Crystal; Space group; Case; Method; Remark; Hole conductivity effective mass (directional harmonic mean) [m_0]
BaMgAg2V2O8; P-3; -; r2SCAN; doubtful; 2.255
LiCuZnHfS4; P222; -2% uniaxial deformation along [010]; PBEsol; doubtful; 1.422
KCuBi2O2Se2; P-4m2; in the unit cell of AgCuBi2O2Se2; TASK; -; 0.761
AsSF; P2_1; -; rVV10; -; 1.149